First-principles data

| crystal | case | method | remark | E_vac − E_VBM(bulk) averaged over both surfaces [eV] |
|---|---|---|---|---|
| freestanding HfO2 membrane with (111) faces and 2 cation layers, derived from the monoclinic P21/c polymorph | 4 H2O adsorbed on each surface per 49 Å² cell | HSE06 on r2SCAN+rVV10 geometries | this method missed its lab check; sensitive to the arrangement of H; the k-mesh can miss a band edge | 7.12 |